Calculated properties

## dissociation of Al(CH3CH(CH2)CH3)F* into AlF* and CH3CH(CH2)CH3* on Al/Ru-terminated RuAl(110)
harmonic transition-state theory on r2SCAN+rVV10//rev-vdW-DF2 results
remark: the same calculation in rev-vdW-DF2 missed its lab check on barriers; the slab's lower magnetic state isn't used
log10 of the forward rate constant in s⁻¹ (200 °C): 11.9
log10 of the forward rate constant in s⁻¹ (300 °C): 12.1
log10 of the forward rate constant in s⁻¹ (400 °C): 12.2
log10 of the backward rate constant in s⁻¹ (300 °C, per site at unit coverages): 7.7

## gas-phase dissociative electron attachment e⁻ + WMe6 → WMe5⁻ + CH3
CCSD(T)//ωB97X-D3(BJ) results
remark: not checked against measurements
thermochemical threshold energy at 0 K: 0.60 eV

## 4H-SiC in P63mc, F on C's site next to Sc on Si's site, in its lowest form at each charge
DD-r2SCAN results
remark: not checked against measurements
relaxation volume (charge +1, Fermi level at the valence band top): 11.2 Å³
relaxation volume (charge +1, Fermi level at the conduction band bottom): 11.6 Å³
slope of the formation energy with tensile biaxial strain in the (001) plane (charge +1, Fermi level at the valence band top): -324 meV/%
slope of the formation energy with tensile strain under uniaxial stress along [100] (charge +1, Fermi level at the valence band top, minimum over orientations): -143 meV/%
slope of the formation energy with tensile strain under uniaxial stress along [100] (charge +1, Fermi level at the valence band top, maximum over orientations): -101 meV/%

## Fe5/Ti(0001), lowest form found, unreacted with the surface
r2SCAN+rVV10 results
remark: this method missed its lab check; a larger cell may hold a lower, longer shape; the slab's magnetism may be an artefact; its magnetic state differs between methods
binding energy per atom against isolated adatoms (positive if bound): 0.42 eV
energy to detach one atom as an isolated adatom: 0.70 eV
energy per atom relative to the bulk metal: 0.55 eV
binding energy per atom against free atoms (positive if bound): 4.33 eV

## As2Se3 with an amorphous structure, one He atom, at one cell's lowest site, centred 2.98 Å from the nearest atom of the undisturbed glass, closest contact He to Se 3.08 Å
PBE0-D3(BJ) on r2SCAN+rVV10 geometries results
remark: not checked against measurements; a learned potential made the glass
solution energy (from the free gas, negative if bound): 0.00 eV

## thermal ALD of Ni2Si on Ni-terminated δ-Ni2Si(100) (axes b < a < c) from Ni(CH2CHCH2)Cp, then SiH4, then H2, doses: 10 Pa for 2 s then 100 Pa for 10 s then 100 Pa for 10 s, with 5 s purges
a mean-field microkinetic model on r2SCAN+rVV10//rev-vdW-DF2 (worse than guessing on published processes) results
remark: this model missed its lab check; growth from the precursor alone may be false; the precursor already loosens a ligand as it lands; the model has no sink for the precursor's carbon, so any that stays limits growth; saturation is unsure, as dense layers rebuild the surface; self-limited growth, off the film's composition
net Ni growth per cycle (100 °C): 5.9 atoms/nm²
net Si growth per cycle (100 °C): 12 atoms/nm²
net Ni growth per cycle (200 °C): 4.8 atoms/nm²
net Si growth per cycle (200 °C): 9.7 atoms/nm²

## glassy Ga2O3, O atom (bonded to 3 Ga at 1.85 to 1.91 Å), defect-free, quenched sample 8
r²SCAN results
remark: such values missed their lab check; a learned potential made the glass
quadrupole coupling C_Q of ¹⁷O: 4.75 MHz
field-gradient asymmetry η: 0.23

## Ag impurity at a coherent Ir(111)–Ru(0001) interface, one solute atom per 0.77 nm², matched at 1:1 surface cells, rotated by 0°, Ru strained by 0.5% and 0.5%
GGA-PBEsol results
remark: not checked against measurements; an idealized interface, with no sites tried inside the Ru
segregation energy from a substitutional site in bulk Ir (negative if bound) (most stable site): -0.10 eV

## bilayer of WSiGeN4 (N-Ge-N-W-N-Si-N from the bottom) on WSi2N4 in AbBcBbA BaAcAaB stacking, sites lettered from the bottom, anions in capitals, strained to a common lattice
rev-vdW-DF2 with spin-orbit coupling results
remark: not checked against measurements
valence band maximum relative to the vacuum above (at Γ): -4.665 eV
share of the valence band maximum on layer 1 from the bottom: 98 %
share of the valence band maximum on layer 2 from the bottom: 2 %
conduction band minimum relative to the vacuum above (at K): -3.452 eV
share of the conduction band minimum on layer 1 from the bottom: 0.00 %
share of the conduction band minimum on layer 2 from the bottom: 100 %

## cubic tungsten in Pm-3n, Cd diffusing by the vacancy mechanism, on W's site, paired with a vacancy of W
RPBE on r2SCAN geometries results
remark: not checked against measurements
migration barrier (in all three dimensions): 3.07 eV
top of the highest hop in which the guest moves (above the lowest guest-vacancy pair): 1.47 eV
solute-vacancy binding energy (positive if they attract): 0.67 eV

## decomposition of chemisorbed or physisorbed SiClF3 to surface-bound SiF3 and Cl on Co/Si-terminated CoSi2(110)
harmonic transition-state theory on RPBE//rev-vdW-DF2 results
log10 of the backward rate constant in s⁻¹ (300 °C, per site at unit coverages): 1.1
log10 of the reaction probability per collision from the gas (300 °C): -12.8

## clean (100) surface of TiN, N atom (bonded to 2 C and Sn; N-C 1.44 to 1.45 Å, N-Sn 2.03 Å; one of 2 alike) of intact adsorbed Sn(NMe2)4, coverage 0.86 per nm²
r2SCAN on r2SCAN+rVV10 geometries results
remark: at best metastable, as a reacted form is lower
Bader charge of N (ground state): -1.27 e

## ordered Hf0.5Zr0.5O2 in Pc, Si_Hf–La_Hf, polar orthorhombic phase, Hf and Zr in alternate (001) planes, charge 0, spin 1/2, about C1 symmetry, nucleus: Zr with 7 O at 2.05 to 2.26 Å, 2.26 Å from the atom with the most spin
PBEsol on HSE06 geometries results
remark: a lower, rearranged state exists; the isotropic part lacks core polarization
axial ⁹¹Zr hyperfine coupling b (A∥ = a + 2b): 0.35 MHz

## gaseous Cu(Me-amd)2⁺, triplet, cation of: bis(N,N'-dimethylacetamidinato)copper
PBE0-D3(BJ)//ωB97X-D3(BJ) results
remark: the singlet is spin-contaminated, so the true gap is probably about twice this; a ground state's spin is unsure
electronic energy of the singlet relative to the triplet: 0.03 eV

## gaseous AlH2(NH3), name: amminedihydridoaluminium
G0W0@ωB97X-D3(BJ)//ωB97X-D3(BJ) results
remark: not checked against measurements
binding energy of occupied level 1 (counted from the highest, with levels of like energy grouped): 6.6 eV
binding energy of occupied level 2 (counted from the highest, with levels of like energy grouped): 10.1 eV
binding energy of occupied level 3 (counted from the highest, with levels of like energy grouped): 10.4 eV
binding energy of occupied level 4 (counted from the highest, with levels of like energy grouped): 11.7 eV
binding energy of occupied level 5 (counted from the highest, with levels of like energy grouped): 12.1 eV
binding energy of occupied level 6 (counted from the highest, with levels of like energy grouped): 15.3 eV

## antiparallel AbC BaaB stacking of a GaSe-prototype AlSe layer on a SnS2 layer, sites lettered from the bottom, anions in capitals, strained to a common lattice
HSE06-D3(BJ) on r2SCAN+rVV10 geometries results
remark: not checked against measurements
electrostatic potential step (vacuum above minus below): 35.1 mV